compound, space group, system, method, remark, result
"first saddle point for H3O⁺ acid hydrolysis of the Si-N bond of SiF3-N(SiH3)2, a cluster model of silicon nitride, in water", -, "2 further explicit waters, etchant at 1 mol/L, associative path; at this point: Si-O forms", ωB97M-V/SMD//B3LYP-D4, -, Wiberg bond order (WBO) of the silicon–nitrogen bond to the leaving group 0.82; IAO net charge q(Si) of the central atom 2.03 e; IAO charge on the leaving N -1.35 e; Si-O Wiberg bond order (forming bond) 0.14
cubic Sc2O3, Ia-3, "W_i diffusion, path: the lowest for long-range travel, charge +2", HSE06, the supercell may bias an open shell's anisotropy; not checked against measurements, "strain derivative of the migration barrier for biaxial strain in the (001) plane (tensile positive), minimum over orientations -136 meV/%; dE_m/dε for in-plane biaxial strain, (001) plane (ε > 0 in tension, max. over orientations) 154 meV/%; (∂Em/∂ε)_min over orientations, uniaxial stress along [110], tension positive -93 meV/%; highest change in migration barrier per unit tensile strain over all orientations, uniaxial stress along [110] 148 meV/%"
amorphous In-Ga-Zn oxide (In:Ga:Zn = 1:3:2), -, "Zn atom (bonded to 4 O; 2.53 Å from the defect) at an O vacancy with one H 2.6 Å away (charge -1; as H on metal; the missing O was bonded to 1 Ga and 3 Zn; the metals nearest to the vacant site are Ga at 1.5 Å, Zn at 1.7 Å, Zn at 1.8 Å, Zn at 3.0 Å and Ga at 3.3 Å)", r2SCAN, "not checked against measurements; a learned potential made the glass; metals trap two of the electrons, and in HSE06 such forms are almost never as stable as charge +1; without the cell's charged background, about 0.2 eV higher per unit of positive charge; with the core hole its sign may differ", "initial-state chemical shift of the Zn 1s binding energy from its mean in the defect-free film -0.15 eV; Zn 1s binding energy shift without final-state effects, relative to the same atom in the absence of the defect -0.07 eV"
monoclinic Ga2O3, -, "Be-for-Ga substitution complexed with a Be-for-Ga substitution, charge -1, spin 1/2, on the Ga site with 4 O at a mean 1.84 Å and the Ga site with 4 O at a mean 1.84 Å, about Cs symmetry, nucleus: Ga with 6 O at 1.94 to 2.06 Å, 3.22 Å from the atom with the most spin", DD-PBE0 on HSE06 geometries, the isotropic part lacks core polarization, isotropic hyperfine parameter a(⁶⁹Ga) -1.93 MHz; ⁶⁹Ga anisotropic hyperfine parameter b (A∥ = a + 2b) 0.55 MHz
clean Pd(111), -, "C atom (in C5O5W; bonded to O and W; one of 2 alike) of reacted W(CO)6 (split into C5O5W (on Pd) and CO (on Pd)), areal coverage of 0.95 per square nanometer", r2SCAN on r2SCAN+rVV10 geometries, other products may be lower, "atoms-in-molecules (AIM) charge on C in the ground state 0.83 e; Bader atomic charge q(C) in the core-hole final state, hole charge counted 0.18 e; number of electrons gained by the adsorbate on core-hole formation from Bader analysis, which overestimates the charge transfer 0.94; initial-state ΔBE(C 1s) range across like atoms (max − min) 0.21 eV"
lone rhenium adatom on suspended monolayer 1H-TaS2 with one oxygen dopant replacing an S atom of the upper face, -, -, r2SCAN+rVV10 on rev-vdW-DF2 geometries, "this method missed its lab check; noisy, as this method makes the sheet falsely magnetic", "E_bind at the most favourable binding site, free-atom reference, positive when bound 6.35 eV; energy of the transition state for crossing the sheet, with the free atom as zero -2.57 eV; energy at the most stable site relative to an adatom on the pristine sheet -0.80 eV; energy relative to an adatom on the pristine sheet at the transition state for passing through 2.98 eV"
a-In-Ga-Mg-O (In:Ga:Mg = 1:1:1) containing an H_i defect, -, "two H–Mg bonds (1.91 Å, 1.92 Å), first O neighbour of H at 2.68 Å, defect in the -1 charge state", r2SCAN, a learned potential made the glass; this method's wavenumbers just missed their lab check, frequency of the highest harmonic H mode 1131 cm^-1; QTAIM charge of H -0.76 e
reaction CH3CH2I* → CH2CH2I* + H* on Ru(0001) precovered with 2.9 TMM per nm², -, "1.02 nm² cell, tmm: trimethylenemethane", r2SCAN+rVV10//rev-vdW-DF2, not checked against measurements; an adsorbed state may be short-lived, ΔrE for separately adsorbed species 0.37 eV
"hydroxylated m-HfO2(-111) termination (per nm²: 2.3 terminal OH, 2.3 μ-OH, 2.3 H2O)", -, "C atom (bonded to 2 C and N) of intact adsorbed aniline, areal coverage of 0.76 per square nanometer", PBEsol ΔSCF on r2SCAN+rVV10 geometries, "its lab check passed, but had no case like this", "C 1s BE (vs. E_vac of the adsorbate-free surface, one-point calibration to experiment) 291.04 eV"
CoSi2, Fm-3m, "vanadium-for-Co substitution, chemical-potential range limited by precipitation of the pure elements or by vacancies forming spontaneously, without other compounds as competing phases", optB86b-vdW on r2SCAN geometries, not checked against measurements, "defect formation energy of dissolved V, Co-rich chemical potentials, bulk V reference 2.28 eV; defect formation energy of dissolved V, Si-rich chemical potentials, bulk V reference 0.94 eV"
F-decorated O vacancy near the interface of amorphous Al2O3 on amorphous SiO2, -, 1.7 Å from interface 1 on the amorphous SiO2 side, r2SCAN, one site in one model; a metastable level in HSE06; includes a wider rearrangement of the stack; the same calculation in HSE06 missed its lab check, thermodynamic charge-state transition energy (0/-1) measured from the valence band top of amorphous Al2O3 2.52 eV
"fluorinated ZnO(10-10) surface of wurtzite, 11.9 F per nm²", -, "surface Zn atom (bonded to 2 F and O, and to F of the adsorbate; 1.1 Å below the adsorbate-free surface's top heavy atom) beside reacted F2 (split into 2 × F (on Zn)), areal coverage of 0.75 per square nanometer", r2SCAN+rVV10, "the surface is metastable, as it has a lower form; other products may be lower", distance from Zn to its nearest bonded F neighbour 1.87 Å; d_max(Zn–F) 1.93 Å; zinc–oxygen bond length 1.92 Å; d(Zn–F_ads) 2.00 Å
Me-amd release from adsorbed SiHN(C(CH3)(NCH3))(CH3) to give adsorbed Me-amd and adsorbed SiH on Ni/Si-terminated NiSi(010) (axes b < a < c), -, "Me-amd: N,N'-dimethylacetamidinate", harmonic transition-state theory on rev-vdW-DF2, this method missed its lab check on barriers, base-10 logarithm of the forward reaction rate constant in s⁻¹ at 200 °C 8.9; base-10 logarithm of the forward reaction rate constant in s⁻¹ at 300 °C 9.7; base-10 logarithm of the forward reaction rate constant in s⁻¹ at 400 °C 10.2; log10 of the backward rate constant in site⁻¹ s⁻¹ at 300 °C and unit coverages 3.7
the reaction CC(O)CCO* → CC(C)O* + CO* on Ir(100), -, -, rev-vdW-DF2, this method missed its lab check, activation energy from the adsorbed reactant 0.42 eV
Ga(C2H5)3 + Cl → Ga(CH3CH)(C2H5)2 + HCl abstraction transition state in the gas phase, -, on the doublet potential energy surface, ωB97X-D3(BJ), -, absolute value of the imaginary frequency 178 cm^-1; Ga–Cl bond length (additional bond between the reactants) 2.83 Å; Ga-Cl Mayer bond order (extra bond between the reactants) 0.23; net Hirshfeld charge on the first reactant moiety 0.13 e; total spin population on the atoms of the first reactant 0.85
interstitial Cl atom beneath the Ta(110) surface, -, "areal chlorine concentration 1.6 nm⁻², lowest-energy configuration with the atom in the first 2.15 Å below the surface", rev-vdW-DF2, a host atom moved far off its site, maximum host-atom displacement 1.27 Å; E_strain(host) 2.94 eV
adsorbed TaBr on Si-terminated TaSi2(10-12) carrying 3.9 pre-adsorbed Cl per nm², -, supercell area of 1.53 nm², rev-vdW-DF2, "this method missed its lab check on clean surfaces; the layer rearranges into a higher form than its reference, and a lower one may exist", "formation energy (reference species: Ta(s), HBr(g), H2(g)) -1.60 eV; change in adsorption energy relative to the clean surface (positive = weaker binding) 0.14 eV"
Si2N2O, Cmc21, "vanadium-for-Si substitution, most stable configuration of each charge state", HSE06, the supercell may bias an open shell's anisotropy; not checked against measurements, "linear strain dependence of the formation energy under in-plane biaxial tension on (001), defect charge -1, Fermi level pinned at the valence band edge -207 meV/%; strain sensitivity of the charged-state formation energy at the VBM, q = -1, uniaxial tensile stress along [100], signed per unit tensile strain -115 meV/%"
an N vacancy with added Cl near the interface of Si3N4 on Si(001), -, 0.1 Å into the Si from interface 1, HSE06, one site in one model; the defect moves or rebonds away from this site; includes a wider rearrangement of the stack; this method missed its lab check, "Et − Ev (+2/0), Si 0.11 eV"
α-cristobalite SiO2(101) with 4.9 single silanols per nm², -, "band of the rock of CH3 bonded to C (mixed with the Si-O stretch of O bonded to Mo and Si; Mo-O stretch of O bonded to Mo and Si; the lower in wavenumber of 2 such; one mode per cell) at the reacting site after the step O-MoCl4* + AlEt3 → O-MoEtCl3* + AlEt2Cl (earlier: MoCl5 binds at O-H and loses Cl as HCl), 1.6 nm² cell", rev-vdW-DF2, not checked against measurements; the product may have lower forms, "infrared intensity I⊥ (per cell, field perpendicular to the surface plane) 200 km/mol"
"first saddle point for H3O⁺ acid hydrolysis of the Si-N bond of Si(NH2)3-NH2, a cluster model of silicon nitride, in water", -, "1 further explicit water, etchant at 1 mol/L, associative path; at this point: Si-O forms", B3LYP-D4/C-PCM, -, "interatomic distance r(Si-N) for the bond to the departing group 1.911 Å; absolute value of the imaginary frequency 132 cm^-1; r(Si–O, forming) 2.373 Å; attack angle relative to the bond to the leaving group 173 degrees"
Rh, Fm-3m, "interstitial C paired with interstitial H, pair at 2.77 Å in a cell of 108 lattice sites, bridged by 2 host atoms, 6 Rh in the first shell of C, 6 in that of H", PBEsol on rescaled r2SCAN geometries, not checked against measurements, pair binding energy (positive when binding is favorable) -0.023 eV
pristine Ge(100) in the p(2×2) asymmetric-dimer structure, -, "band of the antisymmetric C-H stretch of CH3 bonded to Si (6 modes per cell) at the reacting site after the step SiMe3(NMe2) → SiMe3* + NMe2*, 1.3 nm² surface cell", PBEsol, the product may have lower forms, average bond length for the stretching mode 1.104 Å
"Mo(110), with half a layer of O in threefold hollows (2×1)", -, "gain peak (mostly the umbrella of CH3 bonded to Si) in the infrared difference spectrum (after less before, reacting groups only, field normal to the surface, 20 cm-1 line width) of the step SiMe3(NMe2) → SiMe3* + NMe2*, 1.1 nm² cell", r2SCAN+rVV10, such values missed their lab check in r2SCAN+rVV10; the product may have lower forms, harmonic vibrational frequency 1270 cm^-1